Calculated properties

At the optB88-vdW level, the (1 0 0) surface plane of PdZn₃ [I4/mmm, #139] (5.7 Å slab) shows an average DOS within approximately ±0.2 eV of the Fermi level of 0.343 states/eV per atom. According to PBEsol, Fe4Co4Ni5 [I4/m] has a formation energy from the elements of 0.0 eV per atom. According to rev-vdW-DF2, Sr₂SeI₂ [C2/m, #12] has a mean atomic volume of 39 Å3/atom. According to rVV10, neutral antisite Mo on the Se sublattice (site 1 of 2) in Mo₂SSe₂Te [P-6m2, #187] (relative to the pure elements, supercell of 36 atoms) has a formation energy E_f of 4.3 eV. At the PBEsol level, a neutral vacant Pd site in PdZn₅ [P-62m, #189] (36-atom simulation cell, Pd-rich chemical potentials) shows a formation energy E_f of 2.0 eV. At the r2SCAN+SOC level, the (1 0 1) surface plane of Pt₄Pd₅Ge₄ [I4/m, #87] (11.1 Å slab) shows a theoretical band gap E_g of 0.0 eV. According to HSE06, Li2VGeO5 [P4/nmm] has a theoretical energy gap between occupied and unoccupied states of 3.500 eV and a maximum spin magnetic moment on a single atom of 0.776 Bohr magnetons. At the r2SCAN+D3(BJ) level, a 2D sheet of Ta₂CSb₂ [R-3m, #166] (thickness of 2 layers) (remark: doubtful) shows a cleavage energy of 0.5 J/m².